First-principles data

Compound	Symmetry	Theory	Result
iron(II) titanate	No. 2	r2SCAN+U+rVV10	total magnetic moment per atom 0.00 μB per atom
K2P4O11	No. 5	DFT (r2SCAN)	average volume per atom 16.6 Å³ per atom